According to r2SCAN meta-GGA, trigonal Cu2LaBaGe2 (#164) has a Fermi-level density of states of 0.41 per eV per atom.

At the r2SCAN+rVV10 level, tetragonal BiCoMgLa2 (#123) shows a density of states at the Fermi energy including spin-orbit interaction of 0.46 per eV per atom.

At the r2SCAN meta-GGA level, ZnGa2AlAs4 (I-42m) shows an arsenic electric field gradient (Vzz) of 5.28 ×10²¹ V/m², an EFG asymmetry (As) of 0.96, an As quadrupolar coupling constant CQ (absolute value) of 39.7 MHz and a maximum arsenic nuclear quadrupole resonance (NQR) frequency of 22.7 MHz.

According to r2SCAN with spin–orbit coupling, CaAcTcN4 (P21/m) has a valence-band spin splitting of 0.00 meV, a spin-splitting coefficient αVB of 0.00 eV Å, a SOC-induced conduction-band spin splitting of 0.00 meV and a conduction-band spin-splitting coefficient α of 0.00 eV Å.

At the r2SCAN meta-GGA level, tetragonal ZnPt4Nb5 (#123) shows an imaginary part of the interband dielectric function at 3 eV of 18 and an imaginary part of the interband dielectric function at 5 eV of 12.

According to r2SCAN meta-GGA, tetragonal Ga6CuBa (#123) has a Fermi-level density of states of 0.24 per eV per atom.

According to r2SCAN+rVV10, monoclinic MoTa3S8 (#8) has a mean atomic volume of 19.1 Å³ per atom.

At the r2SCAN meta-GGA level, orthorhombic AuCu3Ge (#63) shows a germanium electric field gradient (Vzz) of -7.50 ×10²¹ V/m², an EFG asymmetry (Ge) of 0.92, a Ge quadrupolar coupling constant CQ (absolute value) of 35.5 MHz and a maximum germanium nuclear quadrupole resonance (NQR) frequency of 5.49 MHz.

According to r2SCAN meta-GGA, tetragonal RhCr4Ta5 (#123) has an imaginary part of the interband dielectric function at 0.5 eV of 78, an imaginary part of the interband dielectric function at 0.75 eV of 53, an imaginary part of the interband dielectric function at 1 eV of 43, an imaginary part of the interband dielectric function at 1.25 eV of 32, an imaginary part of the interband dielectric function at 1.5 eV of 27 and an imaginary part of the interband dielectric function at 2 eV of 27.

At the r2SCAN+rVV10 level, monoclinic C8H12Br4 (#14) shows a stiffness matrix element C46 of -1.6 GPa.

According to r2SCAN+rVV10, trigonal PdTeS (#156) has a N_4d(EF) of Pd in states/(eV·Pd atom) of 0.27, a N_5s(EF) of Te in states/(eV·Te atom) of 0.026, a N_5p(EF) of Te in states/(eV·Te atom) of 0.49 and a N_3p(EF) of S in states/(eV·S atom) of 0.28.

According to HSE06 hybrid DFT, monoclinic KTbC2O6 (#15) (remark: 4f levels left out) has a theoretical bandgap energy of 6.20 eV.

According to r2SCAN meta-GGA, tetragonal CoLaSiN (#129) has a mean La Bader volume of 19.4 Å³, a mean Co Bader volume of 14.1 Å³, a mean Si Bader volume of 10.9 Å³ and a mean N Bader volume of 15.8 Å³.

According to r2SCAN+U, rhombohedral NiFrP3O9 (#155) has a theoretical bandgap energy of 5.05 eV.

At the r2SCAN meta-GGA level, tetragonal ordered SrAu2Sn1.5Ge0.5 (#115) shows a density of states at the Fermi energy including spin-orbit interaction of 0.37 per eV per atom.

Experiment gives CoPS (pyrite-type derivative, tetragonal) a band gap of 0.4 eV (298 K). According to HSE06 hybrid DFT, orthorhombic CoPS (#29) has a theoretical bandgap energy of 2.12 eV.